DFT results

HSE gives As on Ga's site near the interface of Al2O3 on In0.5Ga0.5As(110) (0.9 Å into the In0.5Ga0.5As from interface 2, the lower (110) face of In0.5Ga0.5As against Al2O3, at a site bonded to 3 As + 1 O, Fermi level at the VBM of In0.5Ga0.5As, against grey As and α-Ga) (remark: one site in one model; a hybrid's energy for a metal is a doubtful reference; not checked against measurements) a ΔHf (q = 0) of 1.17 eV.
optB88-vdW//rev-vdW-DF2 predicts that CH2CNCH2 adsorbed on η2-CuAl(001) terminated by Al and Cu (axes b < c < a) (remark: the same calculation in rev-vdW-DF2 missed its lab check) has a formation energy taking CH4(g), NH3(g) and H2(g) as reference states of 2.93 eV.
HSE predicts that interstitial oxygen near the interface between SiO2 and Si(111) (0.5 Å into the Si from interface 2, bonded to 2 Si at charge 0, Fermi level at the VBM of Si, against O2 molecules) (remark: one site in one model; not checked against measurements) has a ΔHf (q = 0) of -3.15 eV.
RPBE//rev-vdW-DF2 gives adsorbed SiH3 on Mo(110) (cyclopentadienyl precoverage 2.3 nm⁻²) (A = 1.75 nm²) (remark: the same calculation in rev-vdW-DF2 missed its lab check on clean surfaces) a formation energy w.r.t. SiH4(g) + H2(g) of -1.44 eV.
r²SCAN+rVV10//rev-vdW-DF2 gives SiHCl2 adsorbed at 5.7 CO nm⁻² precoverage on the Ni-terminated δ-Ni2Si(100) surface (axes b<a<c) (A = 1.05 nm²) (remark: the same calculation in rev-vdW-DF2 missed its lab check on clean surfaces; the layer rearranges into a higher form than its reference, and a lower one may exist) a formation energy taking HCl(g), SiH4(g) and H2(g) as reference states of -3.00 eV and a weakening of adsorption relative to the clean surface (positive if weaker) of 0.76 eV.
r²SCAN gives Ga-on-Al substitutional defect near the amorphous Al2O3/amorphous In3GaZn2O8 heterointerface (5.1 Å into the amorphous Al2O3 from interface 1, at a site bonded to 5 O, Fermi level at the VBM of amorphous In3GaZn2O8, against α-Ga and fcc Al) (remark: one site in one model; not checked against measurements) a ΔHf (q = 0) of 3.08 eV.
rev-vdW-DF2 predicts that Ni(CH2CHCH2)Cp adsorbed on Al/Ni-terminated NiAl(110) precovered with 10.7 H per nm² (A = 0.94 nm²) (remark: this method missed its lab check on clean surfaces) has a formation energy against Ni(CH2CHCH2)Cp(g) of -0.56 eV and a weakening of adsorption relative to the clean surface (positive if weaker) of 0.05 eV.
HSE gives In_P near the pseudomorphic In0.5Ga0.5As/InP(001) heterointerface (5.2 Å into the InP from interface 1, at a site bonded to 4 In, Fermi level at the VBM of In0.5Ga0.5As, against tetragonal In and black P) (remark: one site in one model; not converged with the cell's size; a hybrid's energy for a metal is a doubtful reference; not checked against measurements) a ΔHf (q = +2) of 3.08 eV.